Calculated properties

TiSi2 (Fddd), K on Ti's site, rich limits set by the pure elements or spontaneous vacancies, ignoring other compounds by optB86b-vdW on r²SCAN geometries (remark: not checked against measurements) → solution energy (Ti-rich, K from bulk K) 7.04 eV, solution energy (Si-rich, K from bulk K) 5.39 eV
amorphous In-Ga-Zn oxide (In:Ga:Zn = 2:3:1), O atom (bonded to 1 In and 2 Ga; 3.13 Å from the defect) at interstitial H (charge -1; as a hydroxyl; nearest metals In at 2.6 Å, Ga at 2.6 Å, In at 2.7 Å, Ga at 2.8 Å and In at 2.8 Å) by r²SCAN (remark: such values missed their lab check; a learned potential made the glass; metals trap two of the electrons, and in HSE06 such forms are almost never as stable as charge +1; includes a lasting rearrangement of the glass) → quadrupole coupling C_Q of ¹⁷O 2.67 MHz, field-gradient asymmetry η 0.89
elementary step CH3CH2I* + * → C2H5* + I* on Cu(111) by harmonic transition-state theory on rev-vdW-DF2 (remark: this method missed its lab check on barriers; a structure isn't fully relaxed) → log10 of the forward rate constant in s⁻¹ (200 °C) 10.0, log10 of the forward rate constant in s⁻¹ (300 °C) 10.6, log10 of the forward rate constant in s⁻¹ (400 °C) 11.1, log10 of the backward rate constant in s⁻¹ (300 °C, per site at unit coverages) 4.4, log10 of the reaction probability per collision from the gas (300 °C) -0.2
MnP-type NiSi (011) twin boundary with Ti in place of Ni, segregant areal density 1.51 nm^-2 by PBEsol (remark: not checked against measurements) → segregation energy from the same sort of site in bulk NiSi (negative if bound) (most stable site) -0.33 eV
amorphous In-Ga-Zn oxide (In:Ga:Zn = 1:4:1), hydroxyl's H at an O vacancy holding two H (charge +2) by LAK on r²SCAN geometries (remark: such values missed their lab check, which had only other elements; a learned potential made the glass; some sites aren't minima in HSE06; some sites include a lasting rearrangement of the glass) → size of the quadrupole coupling C_Q of ²H (mean over 9 sites) 0.233 MHz, size of the quadrupole coupling C_Q of ²H (lowest of 9 sites) 0.169 MHz, size of the quadrupole coupling C_Q of ²H (highest of 9 sites) 0.289 MHz, scatter (1σ) of the size of the quadrupole coupling C_Q of ²H (over 9 sites) 0.034 MHz
O diffusion along the coherent interface of W(001) with TiN(001), 1:1 lattice match, 0° rotation, strains of 5.9% and 5.9% in TiN by r²SCAN (remark: this method missed its lab check; an idealized interface) → activation energy including any defect formation (along [010]) 0.41 eV, activation energy including any defect formation (along [-100]) 0.41 eV, activation energy in the easiest direction minus the bulk's 0.24 eV, activation energy in the easiest direction minus the bulk's, plus the segregation energy -1.38 eV
reaction Si2H6* + I* → SiH3SiH2* + HI* on Si-terminated NbSi2(10-12) precovered with 5.2 I per nm², supercell area of 1.53 nm² by rev-vdW-DF2 (remark: this method missed its lab check on clean surfaces' barriers; the surface itself rearranges; an adsorbed state may be short-lived; the barrier may be too high, as the path starts above the reactants' lowest state; the layer rearranges into a higher form than its reference, and a lower one may exist) → activation barrier from the separately adsorbed reactants 3.21 eV
w-AlN, Be_Al–Si_Al complex, charge +1, Cs symmetry, atom: the defect's Be, with 3 N as neighbours by HSE06 at r²SCAN's lattice → single-atom (Einstein) wavenumber (stiffest axis, with all other atoms held) 690 cm-1
H/Si(110) at a coverage of one H on every top-layer Si atom, etch step F2(g) → F (on the site's neighbour Si) + F (on the site's own Si), with the surface's Si-Si parted (the first reaction of F2 near the Si-Si back bond of (*Si)(*SiH)SiF2; once the site has reacted with 1 HF), cell area 1.25 nm² by HSE06-D3(BJ)//r²SCAN+rVV10 (remark: its k-points omit Γ, so the gap may be too wide) → calculated gap of the thin slab with its surface states (before the step) 2.49 eV, highest occupied level of the slab (before the step, relative to vacuum) -5.75 eV, lowest unoccupied level of the slab (before the step, relative to vacuum) -3.26 eV, calculated gap of the thin slab with its surface states (with the products adsorbed) 2.50 eV
germanium (100) surface in the 2×1 reconstruction with one hydrogen atom at each end of every dimer, etch step (*Ge)2(*GeH)Ge(OCH3) + HCl(g) → (*Ge)2GeCl(OCH3) + *GeH2 (HCl breaking the Ge-Ge dimer bond), cell area 1.28 nm² by RPBE//r²SCAN+rVV10 (remark: not checked against measurements) → reaction energy (from the separated reactants to the product) 0.02 eV
ScF3(100) at its fivefold site, reaction Sc(OH)2* + F* → Sc vacancy + ScF(OH)2(g) at a top Sc atom (originally bonded to 5 F), 1.62 nm² cell by HSE06-D3(BJ)//r²SCAN+rVV10 (remark: not checked against measurements; includes a rearrangement of the surface; the vacancy's form may be peculiar to r2SCAN+rVV10) → desorption energy of the etch product 5.98 eV
C on N's site with added H near the interface of Al2O3 on GaN(0001), depth 6.1 Å in the GaN, N-polar (000-1) face against Al2O3, interface 2 by HISS (remark: one site in one model; the passivant doesn't stay bonded at the defect; not checked against measurements) → binding energy (positive if bound) relative to a free H atom (charge +1 before and after) 3.05 eV
wurtzite GaN, Fe_Ga–Zn_Ga complex, charge 0, spin 2, about C1 symmetry, nucleus: Ga with 4 N at 1.94 to 1.99 Å, 3.19 Å from the atom with the most spin by HSE06 (remark: the isotropic part lacks core polarization) → isotropic ⁶⁹Ga hyperfine coupling a 13.1 MHz, axial ⁶⁹Ga hyperfine coupling b (A∥ = a + 2b) 0.43 MHz
monoclinic HfO2, Si_Hf–Zr_Hf complex, charge -1, spin 1/2, about C1 symmetry, nucleus: Hf with 7 O at 2.03 to 2.24 Å, 3.46 Å from the atom with the most spin by PBEsol on HSE06 geometries → net spin on the atom (in its Voronoi cell) 0.011 electrons
a single Y adatom on bare RuAl(110) by transition-state theory on rev-vdW-DF2 (remark: the same calculation in r2SCAN+rVV10 missed its lab check on barriers) → rate per path of hopping in the easiest direction (25 °C) 3800 s⁻¹, rate per path of hopping in the easiest direction (100 °C) 250000 s⁻¹, rate per path of hopping in the easiest direction (250 °C) 2.9e+07 s⁻¹, rate per path of hopping in the easiest direction (400 °C) 4e+08 s⁻¹
the transition state of the gas-phase protolysis Ru(CH3)Cp(CO)2 + HCOOH → Ru(HCOO)Cp(CO)2 + CH4, singlet path, step 1 of 2 by ωB97X-D3(BJ) → Ru-C distance (bond that the reaction breaks) 2.34 Å, Ru-C Mayer bond order (bond that the reaction breaks) 0.55, H-O distance (bond that the reaction breaks) 1.54 Å, H-O Mayer bond order (bond that the reaction breaks) 0.24, Ru-O distance (bond that the reaction forms) 3.07 Å, Ru-O Mayer bond order (bond that the reaction forms) 0.04
Ga2O3 in the amorphous state, reaction Ga-O + HF → Ga-F + H-O of one molecule with one Ga-O bond, local geometry of one bond selected for a low transition state: length 1.84 Å, Ga–O–Ga angles involving it 94° and 118°, 4 O nearest neighbours at the attacked Ga, 3 Ga at the leaving O by PBE0-D3(BJ) on r²SCAN+rVV10 geometries (remark: not checked against measurements; a learned potential made the glass; the search is unsure in glasses with a metal) → energy of the molecule beside the bond before it reacts (relative to the free gas and the empty glass) -0.34 eV
fluorosilicate glass (SiOF) with 7% F (modelled as Si36F8O68), reaction Si-O + H2S → Si-SH + H-O of one molecule with one Si-O bond, at one 1.61 Å bond picked as typical, with the attacked Si bonded to 4 O, and the leaving O to 2 Si at an angle of 168° to the bond by transition-state theory on r²SCAN+rVV10 (remark: not checked against measurements; the glass is a bond-switching model; rough, as the saddle's unstable mode wasn't resolved; no tunnelling or back reaction) → log10 of the prefactor in s⁻¹ (including the zero-point term, 900 °C) 11.7
amorphous In-Ga oxide (In:Ga = 1:2), O atom (bonded to 3 Ga at 1.86 to 1.91 Å), defect-free, quenched sample 3 by LAK on r²SCAN geometries (remark: such values missed their lab check; a learned potential made the glass) → quadrupole coupling C_Q of ¹⁷O 4.17 MHz
the reaction ScCp3* → Sc(cyclo[CCHCHCHCH])Cp2* + H* on Al/Sc-terminated Al3Sc(111) precovered with 2.5 CH3CH(CH2)CH3 per nm², 2.03 nm² cell by rev-vdW-DF2 → C-H distance in the transition state (breaking bond) 1.66 Å, magnitude of the transition state's imaginary frequency (rigid slab) 602 cm-1, net Bader charge on the adsorbate in the transition state -1.09 e, zero-point correction to the forward barrier -0.19 eV
Pt dissolved interstitially in amorphous silicon nitride SiN:H with 20% H, charge +3, Fermi level at the gap centre, ⟨lowest-energy site⟩ averaged over the simulation cells by PBEsol on r²SCAN geometries (remark: not checked against measurements; the glass is a bond-switching model; charge or spin leaves the guest in some cells; the guest binds to a flaw of the glass in some cells) → solution energy (against bulk Pt) 5.78 eV, solution energy (against a free Pt atom) -0.64 eV
ordered Hf0.5Zr0.5O2 (Pc), La_Hf–H_i complex, polar orthorhombic phase, alternating Hf and Zr (001) layers, charge state -2, C1 symmetry by PBEsol at r²SCAN's lattice → bond length H-Zr (at the defect) 2.026 Å
an extra Co atom in amorphous AlN, mean over cells' lowest sites by r²SCAN+rVV10 on r²SCAN geometries (remark: not checked against measurements; a learned potential made the glass; an electronic state is unsure; charge or spin leaves the guest in some cells; inside a band) → transition level above valence band (+3/+2) -0.28 eV
AlH3(N(CH3)3) adsorbed on Mo(110) precovered with 5.3 I per nm², supercell area of 1.12 nm² by rev-vdW-DF2 (remark: it may split as it lands) → net Bader charge on the adsorbate 0.08 e, work function change on adsorption -0.83 eV, highest harmonic wavenumber of the adsorbate 3040 cm-1